Simulation summary

Calculations on the TiC/2.2 nm HfO2/0.4 nm SiO2 gate stack with 1 La in the cap plane, 3 vacancies in the oxygen plane, 4 vacancies in the contact plane, and 1 N and 2 O in the second plane with VASP (PBE) yield a threshold voltage of 0.340 V, a channel carrier density ns of 6.64 10¹²/cm² and an effective workfunction of 4.53 eV.

Calculations on TiN on 2.1 nm HfO2 and 0.5 nm SiO2, cap plane with 1 Al and 2 Zr, oxygen plane with 3 vacant, contact plane with 4 vacant, second plane with 1 C with our DFT code (PBE) yield a threshold voltage of 0.465 V, a log₁₀(J_gate) of -4.92 A/cm², a channel carrier density ns of 3.86 10¹²/cm², an effective workfunction of 4.66 eV and a separation work of 8.88 J/m².

Calculations on MoC/2.2 nm HfO2/1 nm SiO2 (cap plane: 2 Y, contact plane: 3 Ta + 1 Ti) with drift-diffusion with the PBEsol/HSE06 barrier yield a threshold voltage of 0.140 V.

Calculations on NbN on 1.4 nm HfO2 and 0.8 nm SiO2, oxygen plane with 3 N, contact plane with 4 Hf, second plane with 4 C with drift-diffusion with the PBEsol barrier (HSE06 oxide band edges) yield a threshold voltage of -0.394 V.